| Formula | Case | Functional | Hirshfeld charge on Sn [e] | Hirshfeld atomic charge of each H [e] | Hirshfeld atomic charge of each Cl [e] |
|---|---|---|---|---|---|
| gaseous SnH2Cl2 | name: dichlorodihydridotin | ωB97X-D3(BJ) | 0.51 | -0.06 | -0.20 |